First-principles data

Formula  Symmetry  System  Functional  Result
Ag2CdSnBr6  R3, rhombohedral  on the lattice of Na2CdSnBr6  PBEsol  lowest zone-center optical phonon frequency (negative if imaginary) 30.18 cm^-1; average high-frequency dielectric constant 5.563; direction-averaged n(0) 2.359
Na2AuBr  Fm-3m, cubic  -  vdW-DF-cx  lowest zone-center optical phonon frequency (negative if imaginary) 70.85 cm^-1
ordered Cd0.25Zn0.75Se0.5Te0.5  P3m1, trigonal  -  PET-MAD-S 1.6 (machine-learned potential)  lowest zone-center optical phonon frequency (negative if imaginary) 29.08 cm^-1; lattice thermal conductivity (κxx + κyy + κzz)/3 at room temperature 5.038 W/m-K; lattice thermal conductivity κ⊥ (normal to c) at room temperature 5.857 W/m-K; c-axis phonon thermal conductivity κph at room temperature 3.401 W/m-K; mean κ_lat of the monoisotopic crystal at room temperature 5.196 W/m-K
ordered Sb2Te2Se0.5S0.5  P2/m, monoclinic  -  LDA  lowest zone-center optical phonon frequency (negative if imaginary) 47.24 cm^-1